Calculated properties

indium zinc oxide (amorphous, 2 In per 1 Zn), metal with a share of the trapped electrons at an O vacancy holding one H (charge -1; with two electrons trapped on metals) | LAK ΔSCF on r²SCAN geometries (remark: not checked against measurements; a learned potential made the glass; most sites may ionize in a larger cell; some sites aren't minima in HSE06; most sites include a lasting rearrangement of the glass; most sites are probably less stable than at charge +1) | scatter (1σ) of the core-level In 3d binding-energy shift (over 4 sites where that is In) 0.12 eV
a free-standing (010) film of 8 cation layers cut from polar orthorhombic (Pca21) ZrO2, polar axis c, with 2 × (O replaced by 2 F) on each face per 27 Å² cell | one-shot HSE06 on r²SCAN+rVV10 orbitals and geometries (remark: this method missed its lab check; the k-mesh can miss a band edge) | ionisation energy (from the bulk band edge, mean of both faces) 8.63 eV
densified amorphous SiO2, one Cl2 molecule, at one cell's bottleneck, in a ring of 9 Si and 9 O atoms, centred 1.83 Å from the nearest atom of the undisturbed glass, closest contact Cl to O 2.48 Å | PBE0-D3(BJ) on r²SCAN+rVV10 geometries (remark: not checked against measurements; the glass is a bond-switching model; for the intact gas, which may also react with the glass) | barrier to permeation (highest point of the easiest path through the glass, relative to the free gas) 3.93 eV | barrier to diffusion (highest point of the easiest path through the glass, relative to the lowest site) 2.95 eV
monoclinic HfO2 (space group P21/c), Ir on Hf's site, in its lowest form at each charge | HSE06 hybrid DFT (remark: the spin is unsure; not checked against measurements) | relaxation volume (charge +1, Fermi level at the valence band top) -5.4 Å³ | relaxation volume (charge +1, Fermi level at the conduction band bottom) -5.3 Å³ | slope of the formation energy with tensile biaxial strain in the (001) plane (charge +1, Fermi level at the valence band top) 100 meV/% | slope of the formation energy with tensile strain under uniaxial stress along [100] (charge +1, Fermi level at the valence band top) 45 meV/%
amorphous Si3N4 with surface densities of 4.3 NH2 and 4.3 NH per nm², reaction N-H* + Si3H8 → N-SiH(SiH3)2* + H2, 1.16 nm² cell, gas at 10 Pa | transition-state theory on r²SCAN+rVV10 (remark: this method missed its lab check on sticking probabilities; a higher saddle may lie on the way; a lower path may exist; its edge-sharing tetrahedra may be unusually reactive; one patch of a glass that a learned potential made; the slab has a lower form; with estimated vibrations) | log10 of the prefactor of the reaction from the adsorbed state in s⁻¹ (250 °C) 11.1 | log10 of the rate constant of the reaction from the adsorbed state in s⁻¹ (250 °C) -1.6
gaseous SiO2, name: silicon dioxide | ωB97M-V//ωB97X-D3(BJ) | vertical ionization energy 12.75 eV | adiabatic ionization energy 12.56 eV
CoSi2(111) without adsorbates, its outer trilayer consisting of one Co plane between two Si planes, surface Si atom (bonded to 3 Co and 3 Si, and to C of the adsorbate; level with the adsorbate-free surface's top heavy atom) beside reacted AlMe2(OiPr) (split into C4H10AlO (on Co and Si) and CH3 (on Si)), coverage 0.91 per nm² | r²SCAN+rVV10 (remark: other products may be lower) | shortest bond length Si-Co 2.32 Å | longest bond length Si-Co 2.33 Å | shortest bond length Si-Si 2.57 Å | longest bond length Si-Si 2.59 Å | bond length Si-C (to the adsorbate) 1.89 Å
Ge on S's site in free-standing monolayer 2H-WS2 | rev-vdW-DF2 (remark: such values missed their lab check) | transition level above valence band (+1/0) -0.05 eV | transition level below conduction band (+1/0) 1.91 eV | transition level relative to the vacuum level (+1/0) -5.97 eV | transition level above valence band (0/-1) 1.18 eV | transition level below conduction band (0/-1) 0.68 eV | transition level relative to the vacuum level (0/-1) -4.75 eV
bare Ru(0001), Cl atom (bonded to Si) of intact adsorbed SiCl4, coverage 0.99 per nm² | r²SCAN on r²SCAN+rVV10 geometries (remark: at best metastable, as a reacted form is lower; a charge-transfer final state, so the main line may lie higher) | Bader charge of Cl (with the core hole, counting its charge) -0.12 e | adsorbate's gain of Bader electrons with the core hole (which overstates the charge transfer) 0.81
corundum (Al2O3), O_i–H_i center, charge 0, spin 1/2, about C1 symmetry, nucleus: Al with 6 O at 1.84 to 2.06 Å, 1.89 Å from the atom with the most spin | HSE06 hybrid DFT (remark: this charge is never the stable one; the isotropic part lacks core polarization) | isotropic ²⁷Al hyperfine coupling a -12.9 MHz | axial ²⁷Al hyperfine coupling b (A∥ = a + 2b) 0.82 MHz
amorphous InGaZnO4 quenched at 3 K/ps, H atom (neighbours Zn at 1.74 Å (which has 4 O), In at 1.85 Å (4 O); nearest O at 2.42 and 2.50 Å) at an O vacancy holding one H (charge -1; as H on metal; the missing O was bonded to 2 Ga and 1 Zn; nearest metals Zn at 1.4 Å, Ga at 1.4 Å, Ga at 2.0 Å, Zn at 3.4 Å and Zn at 3.7 Å) | LAK on r²SCAN geometries (remark: such values missed their lab check, which had only other elements; a learned potential made the glass; it may ionize in a larger cell; metals trap two of the electrons, and in HSE06 such forms are almost never as stable as charge +1; the sign means little, as η is near 1) | quadrupole coupling C_Q of ²H 0.040 MHz | field-gradient asymmetry η 0.91
adsorbate-free TiN(100) paired with non-crystalline SiO2 bearing 4.1 OH per square nanometre, initial uptake of RuO4 after the inhibitor ethanol (100 Pa; a full layer wherever it stays), precursor at 10 Pa | transition-state theory on rev-vdW-DF2//r²SCAN+rVV10 (no better than guessing on published processes) (remark: this method missed its lab check on sticking probabilities; first steps on ideal surfaces, not a film's selectivity; one patch of a glass that a learned potential made; the limits are for a further step that takes 1 s or no time; the slab has a lower form; this approach missed its lab check on selectivity; uptake on TiN(100) is rough) | lower limit of log10 of the uptake rate on TiN(100) over that on SiO2 (150 °C) 12.2 | lower limit of log10 of the uptake rate on TiN(100) over that on SiO2 (250 °C) 10.7 | lower limit of log10 of the uptake rate on TiN(100) over that on SiO2 (350 °C) 9.6 | upper limit of log10 of the uptake rate on TiN(100) over that on SiO2 (150 °C) 24.7 | upper limit of log10 of the uptake rate on TiN(100) over that on SiO2 (250 °C) 23.1 | upper limit of log10 of the uptake rate on TiN(100) over that on SiO2 (350 °C) 21.9
fluorinated β-Ga2O3(010) with 11.6×10¹⁴ F/cm², reaction Ga(C2H5)* + F* + Zn(C2H5)2(g) → Ga(C2H5)2* + ZnF(C2H5)(g) at a top Ga atom (originally bonded to 3 F and 2 O), 1.37 nm² cell | ωB97M-V//r²SCAN+rVV10 (remark: not checked against measurements; a state may be metastable; the surface is metastable, as it has a lower form) | reaction energy of the ligand's uptake 0.85 eV
bare (0001)-oriented cobalt surface, surface Co atom (bonded to 9 Co, and to 2 C of the adsorbate; 0.1 Å above the adsorbate-free surface's top heavy atom) beside intact adsorbed hexafluorobutadiene, coverage 1.19 per nm² | r²SCAN ΔSCF on r²SCAN+rVV10 geometries (remark: its lab check passed, but had no case like this; about the mean of a spin-split line) | core-level Co 2p3/2 binding-energy shift (relative to the substrate's own line) 0.11 eV | initial-state part of the Co 2p3/2 shift (relative to the substrate's own line) -0.16 eV | final-state (screening) part of the Co 2p3/2 shift (relative to the substrate's own line) 0.27 eV
perovskite phase of CdSnO3, stress-free, space group Pnma, pseudocubic axes a ≤ b ≤ c, single domain at 0 K and fixed strain | DFT (PBEsol) (remark: a very soft mode makes the permittivity uncertain along one axis; the gap is narrow, which makes responses unsure) | lowest principal static permittivity 16.1 | middle principal static permittivity 16.8 | highest principal static permittivity 108
gaseous CHF2I, name: difluoroiodomethane | ωB97M-V//ωB97X-D3(BJ) | change in the cation's energy on relaxing from the neutral's geometry -0.26 eV